CGe3Si [R3m] (-2% strain applied along the [0001] axis) was studied in PET-OMat-S (machine-learned potential), where its mean atomic volume equals 18.1 Å³ per atom.
Within PBEsol, an isolated sheet of hafnium diselenide (biaxial strain ε∥ = +1%) is found to have an electron affinity (EA) of 5.57 eV.
Br3Ca2PSn [P4/mmm] (+1.5% strain applied along the [100] axis) was studied in r²SCAN, where its mean atomic volume equals 29.9 Å³ per atom.
Within SevenNet-l3i5 (machine-learned potential), tantalum digermanide [I4/mmm] (remark: without LO-TO splitting) is found to have a highest optical phonon frequency at Γ of 212 cm^-1.
Cu4LaNi [Cmmm] was studied in RPBE, where its density of states within about 0.2 eV of the Fermi energy equals 0.542 states/eV per atom.
Within HSE06, rocksalt zinc sulphide [Fm-3m] is found to have a calculated direct gap Eg,dir of 3.441 eV. Measurements on ZnS (sphalerite, F-43m) find a band gap of 3.6 eV.
Within PBE, AgBr3Cl3Cs2In [Cmcm] (remark: doubtful: it includes the strain energy of another functional's geometry) is found to have a ΔE relative to the Fmm2 configuration of 14.29 meV atom⁻¹.
Within r²SCAN, AuBi2Cu5Sn4 [Cm] (-2.25% (001) biaxial strain, out-of-plane dimension fixed) is found to have a calculated bandgap of 0.00 eV.